- ZrNbAu2Ge4 [#99]: DFT (r2SCAN) permittivity at 633 nm (ε1) 4.2, permittivity at 633 nm (ε2) 32
- Cs2RbAg2Br7 [#139]: r²SCAN+rVV10 width of hyperbolic range 0.44 eV, mean interband ε2 from 800 to 2500 nm 5.5
- SrRuP [#129]: r²SCAN+rVV10 bulk modulus 47 GPa
- Be2GeCl6 [C2/c]: r²SCAN shifted to the HSE06 gap refractive index at 589 nm (at 35° from c) 1.89, refractive index at 589 nm (along b) 1.91, refractive index at 589 nm (at 47° from a) 1.96